crystal  case  theory  remark  log10 of the uptake rate on W(110) over that on AlN (150 °C)  log10 of the uptake rate on W(110) over that on AlN (250 °C)  log10 of the uptake rate on W(110) over that on AlN (350 °C)
uncovered W(110) compared with a NH2/NH3 (3:1)-terminated AlN(0001) surface, one group per top Al atom  initial uptake of tetrakis(dimethylamido)hafnium after the inhibitor (dimethylamino)trimethylsilane (100 Pa; a full layer wherever it stays), precursor at 10 Pa  transition-state theory on r2SCAN+rVV10 (no better than guessing on published processes)  this method missed its lab check on sticking probabilities; first steps on ideal surfaces, not a film's selectivity; this approach missed its lab check on selectivity; uptake on W(110) may be too high  -3.3  -3.2  -3.0